First-principles data

formula	symmetry	case	functional	result	observed
MgCuAl2	-	(001) film, about 14 Å thick, with Cd for the outermost Al	r2SCAN	average DOS within approximately ±0.2 eV of the Fermi level 0.372 states/eV per atom	-
Zr3WRu2Si3	Amm2	(010) surface, 17.8 Å film	BLYP	average DOS within approximately ±0.2 eV of the Fermi level 0.543 states/eV per atom	-
Al	-	(111)-oriented surface, 14.0 Å thick	LDA	average DOS within approximately ±0.2 eV of the Fermi level 0.463 states/eV per atom	-
Sr2CuO3	Immm	(100) surface, 5.3 Å film	PBE	average DOS within approximately ±0.2 eV of the Fermi level 0.385 states/eV per atom	-
B2 CoFe	Pm-3m	-	LDA	average DOS within approximately ±0.2 eV of the Fermi level 0.858 states/eV per atom; ⟨vF⟩ 3.360 10⁵ m/s; spin polarisation in the vicinity of the Fermi level -60.04 %; highest spin moment of any atom 2.711 μB	ordered moment 3 μB (CuZn type, for Fe, ordered state)
Ti3TaNi2Al6	P2/m	(100) surface, 6.7 Å film	PBE	average DOS within approximately ±0.2 eV of the Fermi level 0.791 states/eV per atom	-
PtCdPb	F-43m	(110) surface, 4.6 Å film	PBEsol	average DOS within approximately ±0.2 eV of the Fermi level 0.839 states/eV per atom	-
WSiGe	Cmmm, orthorhombic	(010)-oriented surface, 15.9 Å thick	RPBE	average DOS within approximately ±0.2 eV of the Fermi level 0.355 states/eV per atom	-
InGaSb2	Cm, monoclinic	(010)-oriented surface, 5.7 Å thick	LDA	average DOS within approximately ±0.2 eV of the Fermi level 0.393 states/eV per atom	-
FeB-type TiSi	Pnma	(001) surface, 7.4 Å film	BLYP	average DOS within approximately ±0.2 eV of the Fermi level 1.044 states/eV per atom	-
WMoTe4	Pmn21, orthorhombic	atomically thin sheet, 2 monolayers	LDA	average DOS within approximately ±0.2 eV of the Fermi level 0.244 states/eV per atom	-
Ti2VMoN2	Imm2, orthorhombic	(100)-oriented surface, 4.0 Å thick	PBEsol	average DOS within approximately ±0.2 eV of the Fermi level 0.919 states/eV per atom	-